According to RPBE, ZnZr2 (space group I4/mmm) has a density of states within about 0.2 eV of the Fermi level of 1.093 states/eV per atom and a mean Fermi velocity of 3.148 10⁵ m/s.
According to r2SCAN, KLaTiNbO6 (space group F-43m) (at 2.5 GPa) has a density of states within about 0.2 eV of the Fermi level of 0.209 states/eV per atom.